Calculated properties

PBEsol gives Ba2Ag4Zn3Ga [C222] a density of states within about 0.4 eV of the Fermi level of 0.514 states/eV per atom.

HSEsol predicts that ordered V$_{2}$In$_{0.5}$Al$_{0.5}$C [P$\bar{6}$m2] has a density of states within about 0.4 eV of the Fermi level of 0.414 states/eV per atom.